MVS predicts that neutral interstitial H in Co1 Ru1 Si2 Y2 (P-4m2) (cell size N_atoms = 24) has an average DOS within approximately ±0.4 eV of the Fermi level of 0.521 states/eV per atom.
SOGGA11 gives Ba1 Co2 N2 (I4/mcm) an average DOS within approximately ±0.4 eV of the Fermi level of 0.300 states/eV per atom.
vdW-DF-cx predicts that a neutral Hf vacancy (site 2 of 3) in Hf3 Se7 Te1 Zr1 (P3m1) (cell size N_atoms = 36) has an average DOS within approximately ±0.4 eV of the Fermi level of 0.339 states/eV per atom.
SG4 predicts that a neutral Ga-on-Zr antisite (site 1 of 2) in Zr6GaAl (P-6m2) (48-atom cell) has an average DOS within approximately ±0.4 eV of the Fermi level of 0.908 states/eV per atom.
r2SCAN predicts that Au substituting for Mo in MoAl5 (R-3c) (1 in 8) has an average DOS within approximately ±0.4 eV of the Fermi level of 0.299 states/eV per atom.
r2SCAN gives Pd1 Sb1 Ti6 (Pm-3) an average DOS within approximately ±0.4 eV of the Fermi level of 1.062 states/eV per atom.
r2SCAN gives a neutral Cu vacancy in Cu2 Ga7 Y3 (C2/m) (cell size N_atoms = 36) an average DOS within approximately ±0.4 eV of the Fermi level of 0.336 states/eV per atom.
r2SCAN predicts that a Ni-for-Ge substitution in Ge2 W1 (I4/mmm) (Ni doping level: 5.56%) has an average DOS within approximately ±0.4 eV of the Fermi level of 0.345 states/eV per atom.
r2SCAN predicts that MgYbGa4 (P-6m2) (remark: doubtful) has an average DOS within approximately ±0.4 eV of the Fermi level of 1.064 states/eV per atom.
PBEsol predicts that a Li-for-Mg substitution in Ca1 Cu1 Mg1 (P21/c) (1 in every 8 substituted) has an average DOS within approximately ±0.4 eV of the Fermi level of 0.556 states/eV per atom.
r²SCAN+SOC predicts that a Sb-for-Zr substitution (6-fold site) in Zr3AlC2 MAX phase (1 in every 18 substituted) has an average DOS within approximately ±0.4 eV of the Fermi level of 0.327 states/eV per atom.
HSE06 gives a neutral Si antisite on the Fe site in Fe1 Mn1 Si2 (P4/mmm) (cell size N_atoms = 32) (remark: doubtful: a missing or small moment may come from starting with too little spin, or none) an average DOS within approximately ±0.4 eV of the Fermi level of 0.216 states/eV per atom.
r²SCAN+D3(BJ) gives a neutral Te vacancy in Sc5Ge2Te2 (Cmce) (36-atom cell) an average DOS within approximately ±0.4 eV of the Fermi level of 0.848 states/eV per atom.
PBEsol gives a neutral La vacancy in Au1 La1 Ni4 (P-6m2) (cell size N_atoms = 36) (remark: doubtful: the average over energy may be far from the value at the Fermi level itself, and can even change the other way) an average DOS within approximately ±0.4 eV of the Fermi level of 1.127 states/eV per atom.
HSE06 gives a Fe-for-Mn substitution in Mg1 Mn1 Sn4 (Fmmm) (1 in every 4 substituted) an average DOS within approximately ±0.4 eV of the Fermi level of 0.351 states/eV per atom, a degree of spin polarisation around E_F of -5.54 %, a total magnetization of the cell of 0.835 Bohr magnetons and a largest local spin magnetic moment μ_spin of 3.749 Bohr magnetons.
LDA predicts that a neutral Ga-on-Mg antisite (next to 8 Mg and 4 Sn) in Mg6GaSn (P4/mmm) (32-atom cell) has an average DOS within approximately ±0.4 eV of the Fermi level of 0.375 states/eV per atom.
r2SCAN gives a Nb-for-Ti substitution (site 2 of 2) in Ba2 La1 O9 Ti3 (P2/m) (1 in every 6 substituted) an average DOS within approximately ±0.4 eV of the Fermi level of 0.256 states/eV per atom.
PBEsol predicts that a neutral Zn vacancy in Zr4ZnO2 (P21/m) (28-atom cell) has an average DOS within approximately ±0.4 eV of the Fermi level of 0.495 states/eV per atom.
HSE06 gives a neutral Hf vacancy in Hf2Pt9Ga (P4/mmm) (24-atom cell) an average DOS within approximately ±0.4 eV of the Fermi level of 0.532 states/eV per atom.
r2SCAN predicts that Al substituting for Si (site 1 of 3) in PtNi2Si3 (R3m) (1 in 12) has an average DOS within approximately ±0.4 eV of the Fermi level of 0.381 states/eV per atom.
optB88-vdW predicts that Ag3 Au7 (P-1) has an average DOS within approximately ±0.4 eV of the Fermi level of 0.254 states/eV per atom.
HSE12s predicts that a Nb-for-Zr substitution in Ag3 Zr2 (I4/mmm) (1 in every 10 substituted) has an average DOS within approximately ±0.4 eV of the Fermi level of 0.407 states/eV per atom.
r²SCAN+SOC gives a neutral vanadium vacancy (next to 4 Ru and 4 V) in Ru1 Ta1 V2 (F-43m) (cell size N_atoms = 32) an average DOS within approximately ±0.4 eV of the Fermi level of 0.895 states/eV per atom.
PBEsol predicts that Ag4 Ge1 Sb3 (Pm-3m) has an average DOS within approximately ±0.4 eV of the Fermi level of 0.476 states/eV per atom.